Compound & Space group & Functional & Result \\
\hline
NaCaBF$_{4}$SO$_{4}$ & No. 119 & r2SCAN+rVV10 & crystallographic density D$_{x}$ 2.91 g/cm3; E$_{hull}$ (compound itself excluded from the hull) 41 meV per atom; E$_{coh}$ per atom 5.09 eV per atom \\
PtIr$_{2}$K$_{2}$Ge$_{3}$ & No. 63 & DFT-r2SCAN & crystallographic density D$_{x}$ 7.94 g/cm3; E$_{hull}$ (compound itself excluded from the hull) 30 meV per atom; E$_{coh}$ per atom 4.55 eV per atom; density of states at the Fermi energy 0.19 per eV per atom \\
Ta$_{8}$SbSe & No. 51 & DFT-r2SCAN & crystallographic density D$_{x}$ 13.89 g/cm3; E$_{coh}$ per atom 7.07 eV per atom; density of states at the Fermi energy 0.681 per eV per atom \\
CuTcO4 & Pna21 & r2SCAN+U+rVV10 & crystallographic density D$_{x}$ 4.15 g/cm3; E$_{hull}$ (compound itself excluded from the hull) 55 meV per atom \\